compound & space group & case & method & remark & result \\
\hline
LaLuS2 & No. 160 & - & rSCAN & - & density of states within about 0.2 eV of the Fermi level 0.272 states/eV per atom \\
Sn3Si2 & No. 141 & - & optB88-vdW & - & density of states within about 0.2 eV of the Fermi level 0.088 states/eV per atom \\
ScZrNi2 & No. 225 & keeping the ScZrRu2 lattice & LDA & - & density of states within about 0.2 eV of the Fermi level 0.896 states/eV per atom; mean Fermi velocity 3.747 10⁵ m/s; largest spin moment on one atom 0.000 μB \\
InAl & Cmcm & - & r²SCAN & doubtful & density of states within about 0.2 eV of the Fermi level 0.374 states/eV per atom \\
Ca3AuAl3Si2 & No. 189 & keeping the Ca3NiAl3Si2 lattice & HSEsol+SOC & - & density of states within about 0.2 eV of the Fermi level 0.127 states/eV per atom \\
HfTiSi & No. 69 & - & r2SCAN+SOC & - & density of states within about 0.2 eV of the Fermi level 0.418 states/eV per atom \\
Al4N3P & No. 156 & under 6 GPa pressure & r²SCAN & - & density of states within about 0.2 eV of the Fermi level 0.036 states/eV per atom \\
TiNbTaC3 & No. 44 & - & LDA & - & density of states within about 0.2 eV of the Fermi level 0.318 states/eV per atom \\
SrNiAgZn2 & No. 63 & - & HSE & - & density of states within about 0.2 eV of the Fermi level 0.408 states/eV per atom \\
CaRuCoAs2 & No. 119 & - & r²SCAN & - & density of states within about 0.2 eV of the Fermi level 0.391 states/eV per atom; Drude plasma energy (mean over directions) 3.757 eV; Drude plasma energy (in the basal plane) 3.792 eV; Drude plasma energy (along c) 3.688 eV; resistivity times mean free path, ρλ (mean over directions) 17.43 10⁻¹⁶ Ω m²; resistivity times mean free path, ρλ (in the basal plane) 17.62 10⁻¹⁶ Ω m² \\
Mg2AuZn3 & No. 166 & - & r2SCAN-L & - & density of states within about 0.2 eV of the Fermi level 0.260 states/eV per atom \\
TiPdAuIn & No. 216 & - & LDA & - & density of states within about 0.2 eV of the Fermi level 0.572 states/eV per atom; mean Fermi velocity 4.188 10⁵ m/s \\